DFT results

Compound, System, Theory, Remark, Result
oxygen vacancy in amorphous indium–gallium–zinc oxide (In:Ga:Zn atomic ratio 3:1:1), "Δμ = 0 relative to ½O₂, EF = CBM, sample 3 with 168 atoms", DD-PBE0, a learned potential made the glass; not checked against measurements, "formation energy of the energetically most favourable site, charge +2 2.40 eV; formation energy of the energetically most favourable site, charge 0 2.22 eV"
OH-terminated amorphous InGaZnO₄ (6.9 OH nm⁻²), "HfCl4 adsorbed, 1.16 nm² surface unit cell", transition-state theory on HSE06-D3(BJ)//r²SCAN+rVV10, not checked against measurements; includes a rearrangement of the surface; one patch of a glass that a learned potential made; the adsorbed molecule has a nearly broken bond; the slab has a lower form, activation energy of non-dissociative desorption at 250 °C (Arrhenius) 3.33 eV; log10(k_des/s⁻¹) for molecular desorption at 150 °C -21.0; log10(k_des/s⁻¹) for molecular desorption at 250 °C -13.4; log10(k_des/s⁻¹) for molecular desorption at 350 °C -8.3; log10(k_des/s⁻¹) for molecular desorption at 450 °C -4.6